First-principles data

Compound & Symmetry & Case & Functional & Surface energy [J/m²] \\
\hline
NaCuZrTe3 & Pnma & (001) surface, 5.4 Å film & PBEsol & 0.29 \\
Hg3Zn2SeTe4 & Imm2 & (010) surface, 6.6 Å film & HSE06 & 0.21 \\